hexagonal Y2Fe17 (P63/mmc): theory against experiment

Density: expt.: 7.267 g/cm³ (Th2Ni17 type, X-ray density); 7.266 g/cm³ (Th2Ni17 type, X-ray density) | calculated: DFT-r2SCAN 7.16 g/cm³
Net moment: expt.: 1.85 μB (saturation moment per atom, Th2Ni17 type, 4.2 K) | calculated: DFT-r2SCAN 2.259 μB/atom